DFT results

DFT-PBE run on In3Sb2As [I-4m2] finished: unit-cell parameter a = 4.588 angstrom, length of lattice vector c = 19.46 angstrom, crystallographic density D_x = 5.374 g/cc, mean nearest-neighbor separation = 2.790 angstrom
DFT-PBEsol run on cotunnite (lead chloride), +1.2% isotropic strain within the (010) plane finished: distance from lead to the furthest atom in its first coordination sphere = 3.092 angstrom, ε_zz (z normal to the (010) plane) = -1.130 %
PET-OMat-S (machine-learned potential) run on Ba2MnVO6 [Pmm2] finished: lowest Γ-point phonon frequency excluding acoustic modes (imaginary reported as negative) = -336.5 cm^-1
EAM (force field) run on WPt [Pmma], -2% biaxial strain in the (100) plane finished: average volume per atom = 16 Å^3/atom